Formula & Symmetry & System & Functional & Remark & Result \\
\hline
HfS₆TaZr & - & As replacing S (next to 1 Hf and 2 Zr) in a sheet, site fraction 1/18 & PET-OMat-S (machine-learned potential) & - & energy of substitution 2.1 eV \\
(100) IrPt₃ surface & P4/nmm, tetragonal & 4.1 Å thick & PET-OMat-S (machine-learned potential) & - & specific surface energy 2.1 J/m^2 \\
Al₃Ga₂ & R-3m, rhombohedral & - & DFT-HSE06 & - & density of states within about 0.4 eV of the Fermi energy 0.331 states/eV per atom \\
AgSe₂Yb & P2₁2₁2₁, orthorhombic & Pb replacing Ag, site fraction 1/8 & SCAN+rVV10 & doubtful & density of states within about 0.4 eV of the Fermi energy 0.245 states/eV per atom \\